IrIn2 (space group Fm-3m)
functional: LDA
polycrystalline Poisson's ratio ν (Hill average): 0.384
polycrystalline longitudinal sound velocity: 3.962 km s⁻¹
S-wave velocity of the polycrystalline material: 1.720 km s⁻¹
elastic-constant Debye temperature TD: 210.3 K

Cs2MgSnTe4 (space group I-42m), (100) surface, 13.6 Å film
functional: PBEsol+D3(BJ)
ionisation energy: 5.23 eV

tetragonal TiO2 (titanium oxide) (space group I4/m, No. 87)
functional: HSE06
theoretical largest gap near EF: 3.117 eV
theoretical energy separation between the highest filled and lowest empty states: 3.117 eV
experiment: TiO2 (phase not stated): band gap = 3.1 eV (298 K)

In2Al3P4Sb (space group Cm)
functional: HISS
average electron effective mass: 0.32 mₑ

monoclinic Ti5Nb3C2N6 (space group Pm, No. 6), substitutional hafnium on the niobium site (next to 1 C and 5 N), substituted fraction x = 1/6
functional: r²SCAN
remark: doubtful
ΔE_sub: -1.33 eV

monoclinic Ta-Mo compound Ta5Mo (100) surface (space group C2/m, No. 12), thickness t = 9.8 Å
functional: HSE12
theoretical energy band gap: 0.00 eV

CdZn2SeTe2 (space group I-4m2)
functional: PBEsol
average electron effective mass: 0.07 mₑ

cubic Ti-Ni-Cu-Zn compound TiNiCuZn (space group F-43m, No. 216), substitutional cadmium on the copper site, substituted fraction x = 1/8
functional: r2SCAN+rVV10
mean density of states in a window of roughly ±0.4 eV centred on EF: 0.659 states/eV per atom

Mg2CdS3 (space group Fdd2), (010) surface, 6.0 Å film
functional: PBEsol
electron affinity (EA): 3.51 eV

rhombohedral Ag-Cu compound Ag3Cu2 (space group R-3m, No. 166), neutral copper vacancy, 35-atom cell, Ag-rich growth conditions
functional: r²SCAN
E_form: 1.10 eV

titanite-type CaGe2O5 (space group C2/c, No. 15), substitutional gallium on the germanium site (6-fold site), substituted fraction x = 1/8
functional: r²SCAN
net μ_spin per cell: 1 Bohr magnetons
maximum local spin moment: 0.295 Bohr magnetons

monoclinic ScBi3O6 (scandium bismuth oxide) (space group P21/c, No. 14)
functional: HSE12s
theoretical direct gap Eg,dir: 3.563 eV

cubic PoSe3 (space group Im-3m, No. 229)
functional: r²SCAN
formation enthalpy: 0.20 eV per atom

Ba2TiSnO6 (space group Fm-3m), F substituting for O, 1 in 24
functional: PBEsol
remark: doubtful: the cell isn't fully relaxed
net μ_spin per cell: 0.494 Bohr magnetons
maximum local spin moment: 0.114 Bohr magnetons

rhombohedral Ag3PO4 (space group R3c, No. 161), substitutional germanium on the phosphorus site, substituted fraction x = 1/8
functional: r2SCAN+rVV10
ΔE_sub: 3.76 eV

orthorhombic KPdH (potassium palladium hydride) (space group Cmcm, No. 63), (100) slab, thickness t = 8.2 Å
functional: PBEsol
ionisation energy: 3.17 eV

monoclinic Hf2ZrVMn2Si4 (space group Cm, No. 8)
functional: r²SCAN
volumetric mass density: 7.876 g cm⁻³
avg. NN distance rNN: 2.429 Å
cell length a: 9.559 Å
unit-cell parameter b: 3.908 Å
unit-cell parameter c: 9.284 Å
β (conventional cell): 118.7 degrees

tetragonal ZnTe (zinc telluride) (space group P42/mnm, No. 136), (100) slab, thickness t = 11.1 Å
functional: PBEsol
electron affinity (EA): 3.58 eV
experiment: ZnTe (cubic, F-43m): electron affinity = 3.5 eV

rhombohedral In3Se4 (indium selenide) (space group R-3m, No. 166), substitutional molybdenum on the indium site (6-fold site), substituted fraction x = 1/12
functional: r2SCAN+rVV10
remark: doubtful
net μ_spin per cell: 2.889 Bohr magnetons

monoclinic IrPd3Ni4Si8 (iridium palladium nickel silicide) (space group Cm, No. 8), neutral carbon interstitial defect, 32-atom supercell
functional: r²SCAN
mean density of states in a window of roughly ±0.4 eV centred on EF: 0.285 states/eV per atom

SrCa3Ir2Au2In8 (space group Cm)
functional: PBEsol
mean density of states in a window of roughly ±0.4 eV centred on EF: 0.455 states/eV per atom
mixing enthalpy with respect to Amm2 Sr2IrAuIn4 and Amm2 Ca2IrAuIn4: -0.518 meV/atom

rhombohedral Ir-Cu compound Ir2Cu3 (10-11) surface (space group R-3m, No. 166), thickness t = 9.2 Å
functional: LDA
workfunction: 5.07 eV

6H-BaTiO3, substitutional silver on the titanium site (site 1 of 2), substituted fraction x = 1/6
functional: AM05
remark: doubtful: it includes the strain energy of another functional's geometry
ΔE_sub: 10.72 eV

Au2Zn2In (space group I4/mmm), neutral Zn-on-In antisite, 25-atom cell
functional: r²SCAN
average outward displacement of the defect's nearest neighbors: -0.130 Å
largest atomic shift in the host crystal: 0.145 Å